Calculated properties

formula; symmetry; system; functional; lowest of the three local vibrational mode energies of B (host atoms fixed) [meV]; second-lowest of the three local vibrational mode energies of B (host atoms fixed) [meV]; highest of the three localised-mode energies of boron (frozen host) [meV]
niobium; Im-3m; B at a vacancy trap site, B next to 11 Nb; r2SCAN meta-GGA; 17; 17; 27
platinum dialuminide; Fm-3m; B_i defect, most stable site, B takes a site of Pt and pushes that atom out, B next to 8 Al, host Pt displaced off the lattice sites; r2SCAN meta-GGA; 45; 46; 46